First-principles data

SiOF2 (Pbcm) / r2SCAN+rVV10 / nearest neighbours (Si–F): 1.57 Å / nearest neighbours (Si–O): 1.60 Å
Nb3TaTi2 (P-1, #2) / r²SCAN / nearest neighbours (Nb–Nb): 2.76 Å / nearest neighbours (Ti–Nb): 2.81 Å / nearest neighbours (Ta–Nb): 2.82 Å
Cs4AgBr3 (Cmmm) / r2SCAN+rVV10 / nearest neighbours (Cs–Br): 3.59 Å / nearest neighbours (Cs–Ag): 3.68 Å
LiPaTiSe4 (Imma) / r2SCAN+rVV10 / nearest neighbours (Li–Se): 2.53 Å / nearest neighbours (Ti–Se): 2.65 Å / nearest neighbours (Pa–Se): 2.79 Å
ErSmNCl3 (C2/m, #12) / r2SCAN+rVV10 / nearest neighbours (Er–N): 2.20 Å / nearest neighbours (Sm–N): 2.33 Å / nearest neighbours (Er–Cl): 2.72 Å / nearest neighbours (Sm–Cl): 2.81 Å
Zn6Mg6Ca (Immm, #71) / r²SCAN / nearest neighbours (Zn–Zn): 2.68 Å / nearest neighbours (Mg–Zn): 2.79 Å / nearest neighbours (Mg–Mg): 2.86 Å / nearest neighbours (Ca–Mg): 3.25 Å
BiPdTi4 (C2/m, #12) / r²SCAN / nearest neighbours (Ti–Pd): 2.73 Å / nearest neighbours (Ti–Bi): 2.93 Å
Hf4C2SbAs (P-6m2) / r²SCAN / nearest neighbours (Hf–C): 2.31 Å / nearest neighbours (Hf–As): 2.72 Å / nearest neighbours (Hf–Sb): 2.99 Å
GaInMg (Amm2, #38) / r²SCAN / nearest neighbours (Mg–Ga): 2.97 Å / nearest neighbours (Mg–In): 3.03 Å / nearest neighbours (In–Ga): 3.05 Å
SnPdTi (P6_3/mmc, #194) / r²SCAN / nearest neighbours (Pd–Sn): 2.64 Å / nearest neighbours (Ti–Ti): 2.93 Å
InCa5 (P4/mmm, #123) / r²SCAN / nearest neighbours (Ca–In): 3.33 Å / nearest neighbours (Ca–Ca): 3.66 Å
CdSbAt (P21/m) / r2SCAN+rVV10 / nearest neighbours (Cd–Sb): 2.77 Å / nearest neighbours (Cd–At): 2.92 Å